First-principles data

With PBEsol, we obtain for InAlN2 in P-6m2 (remark: without LO-TO splitting) a maximum zone-center phonon frequency (no LO-TO splitting) of 665 cm⁻¹.

With PBE, we obtain for AlB2-type VB2 in P6/mmm (remark: without LO-TO splitting) a maximum zone-center phonon frequency (no LO-TO splitting) of 922 cm⁻¹.

With PET-OMat-S (machine-learned potential), we obtain for titanium bismuth ruthenium oxide (TiBiRu2O6) in R3 (remark: without LO-TO splitting) a maximum zone-center phonon frequency (no LO-TO splitting) of 571 cm⁻¹.

With r²SCAN, we obtain for a two-dimensional (2D) nanosheet of cadmium bromide (CdBr2) (remark: without LO-TO splitting) a maximum zone-center phonon frequency (no LO-TO splitting) of 180 cm⁻¹.

With SevenNet-0 (machine-learned potential), we obtain for indium gallium aluminum nitride (InGaAlN3) in Cm (remark: without LO-TO splitting) a maximum zone-center phonon frequency (no LO-TO splitting) of 660 cm⁻¹.

Calculations on the Li-Ir-Sc compound LiIrSc2 in Fm-3m with r²SCAN (remark: without LO-TO splitting) yield a maximum zone-center phonon frequency (no LO-TO splitting) of 400 cm⁻¹.

With PBEsol, we obtain for sodium tantalum oxide (NaTaO3) in R-3 (remark: without LO-TO splitting) a maximum zone-center phonon frequency (no LO-TO splitting) of 780 cm⁻¹.

Calculations on half-Heusler HfNiSi (P = 16 GPa) with PBE (remark: without LO-TO splitting) yield a maximum zone-center phonon frequency (no LO-TO splitting) of 344 cm⁻¹.